Q: What does DFT (PBEsol) give for Ag₇AuAl₂Sb (space group Cm, No. 8)?
A: The E_f is -0.08 eV per atom.

Task: estimate the r2SCAN meta-GGA result for a (001)-oriented film of BaNiSi (slab thickness of about 8 Å, surface indexed in the ordered cell).
Answer: calculated Eg 0.00 eV

Task: estimate the r2SCAN meta-GGA result for Ga substituting for Au (GaAu) in Au₂Cu (space group I4/mmm, No. 139) (substituted fraction x = 1/18).
Answer: substitutional energy -0.07 eV

Task: estimate the DFT (PBEsol) result for HfPd4Zn5 (space group P4/mmm) (remark: without LO-TO splitting).
Answer: ω_max(Γ) 202 cm⁻¹

Q: What does PBEsol+DMFT give for Ta₂VMn₃ (space group P6₃/mmc, No. 194)?
A: The largest lasting magnetic moment of any d shell in the paramagnetic regime is 0.797 μ_B, the largest instantaneous d-electron local moment is 2.183 μ_B and the quasiparticle mass enhancement factor m*/mb is 1.667.

Task: estimate the PET-OMat-S (machine-learned potential) result for V₆WO₁₂ (space group R-3, No. 148).
Answer: GH 75.23 GPa, E_VRH 198.2 GPa, C11 278.6 GPa, C12 147.5 GPa, C13 112.5 GPa and C33 324.0 GPa

Task: estimate the optB86b-vdW result for Mg2Hf2CuAgZn2 (space group P-4m2).
Answer: calculated Eg 0.00 eV

Task: estimate the DFT (PBEsol) result for Sb substituting for Si (SbSi) in Mn5Si3-type Y₅Si₃ (substituted fraction x = 1/12).
Answer: substitutional energy -0.74 eV